First-principles data

tetragonal SrSiP2 [I-42d]; PET-OMat-S (machine-learned potential); formation energy from the elements: -0.70 eV/atom
triclinic GaAg2BSeS3 [P1]; HSE06 hybrid DFT (remark: doubtful); hole eff. mass (directional harmonic avg.): 0.768 m0